Simulation summary

According to DFT-PBEsol, monoclinic BaMg₂Si₂O₇ in C2/c, No. 15 ((001)-plane biaxial strain: +4.5%, cell clamped out of plane) has an energy relative to the unstrained cell of 14.20 meV/atom and a mean in-plane stress, positive in tension of 2.251 GPa.
At the MEAM (force field) level, hexagonal Pt₅Cu in P-62m, No. 189 ([0001], [1-100] shear strain component = +3.6%) shows an energy relative to the unstrained cell of 3.210 meV/atom and a shear stress of 1.944 GPa.
According to PET-OMat-S (machine-learned potential), tetragonal HfTa₂Ge₂ in P4/mbm, No. 127 (-2% uniaxial deformation along [110]) has an energy relative to the unstrained cell of 5.090 meV/atom and a uniaxial stress, positive in tension of -4.590 GPa.
At the DFT-PBEsol level, MgPd4O8 in R-3m (+3.6% shear strain between [11-20] and [1-100]) shows an energy relative to the unstrained cell of -13.96 meV/atom and a shear stress of -2.089 GPa.